When orthorhombic RuNbO₄ [Cmmm] is calculated with MACE-MPA-0 (machine-learned potential), the bulk modulus K is 203 GPa.